{"formula": "Na4SrHg3F12", "sg": "Im-3", "xc": "r2SCAN + SOC", "valence-band split-off energy [eV]": 0.026, "spin-orbit-induced spin splitting in the valence band [meV]": 0.00, "coefficient α of the SOC-induced valence-band spin splitting [eV Å]": 0.00, "conduction-band spin splitting Δc [meV]": 0.00, "coefficient α of the linear-in-k spin splitting in the conduction band [eV Å]": 0.00}
{"formula": "Ca4SbNSe", "sg": "Cmcm", "xc": "r2SCAN + SOC", "valence-band split-off energy [eV]": 0.28, "spin-orbit-induced spin splitting in the valence band [meV]": 0.00, "coefficient α of the SOC-induced valence-band spin splitting [eV Å]": 0.00, "conduction-band spin splitting Δc [meV]": 0.00, "coefficient α of the linear-in-k spin splitting in the conduction band [eV Å]": 0.00}
{"formula": "Sr2CaTe3", "sg": "Immm", "xc": "r2SCAN + SOC", "valence-band split-off energy [eV]": 0.86, "spin-orbit-induced spin splitting in the valence band [meV]": 0.00, "coefficient α of the SOC-induced valence-band spin splitting [eV Å]": 0.00, "conduction-band spin splitting Δc [meV]": 0.00, "coefficient α of the linear-in-k spin splitting in the conduction band [eV Å]": 0.00}
{"formula": "CdZn7Se8", "sg": "F-43m", "xc": "r2SCAN + SOC", "valence-band split-off energy [eV]": 0.37, "spin-orbit-induced spin splitting in the valence band [meV]": 0.00, "conduction-band spin splitting Δc [meV]": 0.00}
{"formula": "MgSnAsP", "sg": "Cc", "xc": "r2SCAN + SOC", "valence-band split-off energy [eV]": 0.19, "spin-orbit-induced spin splitting in the valence band [meV]": 0.00, "coefficient α of the SOC-induced valence-band spin splitting [eV Å]": 0.19, "conduction-band spin splitting Δc [meV]": 0.00, "coefficient α of the linear-in-k spin splitting in the conduction band [eV Å]": 0.18}
{"formula": "CdSe (cadmium selenide)", "sg": "R3m", "xc": "r2SCAN + SOC", "valence-band split-off energy [eV]": 0.35, "spin-orbit-induced spin splitting in the valence band [meV]": 0.00, "conduction-band spin splitting Δc [meV]": 0.00}
{"formula": "Zn2SnS4", "sg": "P-42m", "xc": "r2SCAN + SOC", "valence-band split-off energy [eV]": 0.066, "spin-orbit-induced spin splitting in the valence band [meV]": 0.00, "coefficient α of the SOC-induced valence-band spin splitting [eV Å]": 0.05, "conduction-band spin splitting Δc [meV]": 0.00}
{"formula": "CuGaSiSe4", "sg": "I-4", "xc": "r2SCAN + SOC", "valence-band split-off energy [eV]": 0.15, "spin-orbit-induced spin splitting in the valence band [meV]": 0.00, "coefficient α of the SOC-induced valence-band spin splitting [eV Å]": 0.12, "conduction-band spin splitting Δc [meV]": 0.00}
{"formula": "Rb3TeF", "sg": "Pm-3m", "xc": "r2SCAN + SOC", "valence-band split-off energy [eV]": 0.69, "spin-orbit-induced spin splitting in the valence band [meV]": 0.00, "coefficient α of the SOC-induced valence-band spin splitting [eV Å]": 0.00, "conduction-band spin splitting Δc [meV]": 0.00, "coefficient α of the linear-in-k spin splitting in the conduction band [eV Å]": 0.00}
{"formula": "K2NaIrF6", "sg": "Fm-3m", "xc": "r2SCAN + SOC", "valence-band split-off energy [eV]": 0.75, "spin-orbit-induced spin splitting in the valence band [meV]": 0.00, "coefficient α of the SOC-induced valence-band spin splitting [eV Å]": 0.00, "conduction-band spin splitting Δc [meV]": 0.00, "coefficient α of the linear-in-k spin splitting in the conduction band [eV Å]": 0.00}
{"formula": "ScAuGe", "sg": "F-43m", "xc": "r2SCAN + SOC", "valence-band split-off energy [eV]": 0.67, "spin-orbit-induced spin splitting in the valence band [meV]": 0.00, "conduction-band spin splitting Δc [meV]": 0.00, "coefficient α of the linear-in-k spin splitting in the conduction band [eV Å]": 0.15}
{"formula": "AlPTe4", "sg": "P-42c", "xc": "r2SCAN + SOC", "valence-band split-off energy [eV]": 0.26, "spin-orbit-induced spin splitting in the valence band [meV]": 28, "coefficient α of the SOC-induced valence-band spin splitting [eV Å]": 0.37, "conduction-band spin splitting Δc [meV]": 0.00, "coefficient α of the linear-in-k spin splitting in the conduction band [eV Å]": 0.13}